First-principles data

With ωB97M-V/SMD//B3LYP-D4 with no outer waters and a literature proton hydration energy, we obtain for the loss of H⁺ and H2O from [Zn(C2H8N2)(H2O)4]²⁺ to give [Zn(C2H8N2)(OH)(H2O)2]⁺ in aqueous solution (ligand, in any protonation state: ethylenediamine) (remark: this method missed its lab check; the method's mean absolute error on like measurements is 4.1 log units) an acid dissociation exponent at 25 °C of 6.8 and a ΔrG° at 25 °C of 38.5 kJ/mol.